formula	system	method	shortest bond from adsorbate O to surface Ru [Å]
BuPO3H2 adsorbed on Ru(0001), with a quarter layer of O in hcp hollows (2×2)	coverage 0.57 per nm², intact	rev-vdW-DF2	2.09